{"formula": "La5Y", "sg": "Cmmm", "xc": "r2SCAN", "volume [Å3/atom]": 37.2}
{"formula": "Ba₅SiAt₄", "sg": "I4/m", "xc": "r2SCAN+rVV10", "5p-projected electron count per Ba site in the occupied bands": 5.9, "Ba 5p-band center vs. EF (occupied states) [eV]": -15.02, "3p-projected electron count per Si site in the occupied bands": 4.4, "Si 3p-band center vs. EF (occupied states) [eV]": -1.28, "6p-projected electron count per At site in the occupied bands": 5.7, "At 6p-band center vs. EF (occupied states) [eV]": -5.21}
{"formula": "LiCrV(PO₄)₂F₂", "sg": "P1", "xc": "r2SCAN+U", "EFG Vzz (Li) [×10²¹ V/m²]": -0.10, "asymmetry parameter of the electric field gradient at Li": 0.28, "Li NQCC (absolute value) [MHz]": 0.096, "highest ν_NQR(Li) [MHz]": 0.049, "EFG Vzz (Cr) [×10²¹ V/m²]": 5.04, "asymmetry parameter of the electric field gradient at Cr": 0.10}
{"formula": "Ti3PdC", "sg": "I4/mcm", "xc": "r2SCAN", "3d-projected electron count per Ti site in the occupied bands": 2.8, "Ti 3d-band center vs. EF (occupied states) [eV]": -2.13, "4d-projected electron count per Pd site in the occupied bands": 9.1, "Pd 4d-band center vs. EF (occupied states) [eV]": -3.77, "2p-projected electron count per C site in the occupied bands": 3.5, "C 2p-band center vs. EF (occupied states) [eV]": -3.60}
{"formula": "Sr2H3I", "sg": "P-3m1", "xc": "r2SCAN", "mean Bader charge on strontium atoms [e]": 1.50, "mean Bader charge on hydrogen atoms [e]": -0.74, "mean Bader charge on iodine atoms [e]": -0.79}
{"formula": "Hf₃Ni", "sg": "Pm3̄n", "xc": "r2SCAN", "N(EF) [per eV per atom]": 1.25}
{"formula": "La4SbTe3", "sg": "Cmmm", "xc": "r2SCAN+rVV10", "5d-projected electron count per La site in the occupied bands": 2.1, "4f-projected electron count per La site in the occupied bands": 0.2, "La 4f-band center vs. EF (occupied states) [eV]": -2.01, "5s-projected electron count per Sb site in the occupied bands": 1.5, "Sb 5s-band center vs. EF (occupied states) [eV]": -9.41, "5p-projected electron count per Sb site in the occupied bands": 3.7}
{"formula": "Ta₆Mo₅Ga", "sg": "Immm", "xc": "r2SCAN", "optical dielectric constant (real part, 633 nm)": 0.27, "imaginary part of the relative permittivity at 633 nm": 29}